Simulation summary

* ordered Si0.5Ge0.5 [P6_3/mmc, hexagonal]: GFN1-xTB (tight binding) average DOS within approximately ±0.2 eV of the Fermi level 0.469 states/eV per atom, ⟨v_F⟩ 6.433 10⁵ m/s, energy difference ΔE with respect to the P3m1 phase 370.6 meV atom⁻¹
* TaMoC2 [P-3m1]: PBE average DOS within approximately ±0.2 eV of the Fermi level 0.583 states/eV per atom, ⟨v_F⟩ 3.793 10⁵ m/s, direction-averaged ω_p 4.916 eV, in-plane Drude plasma frequency 5.023 eV, ω_p ∥ c 4.696 eV, direction-averaged ρλ 9.010 10⁻¹⁶ Ω m²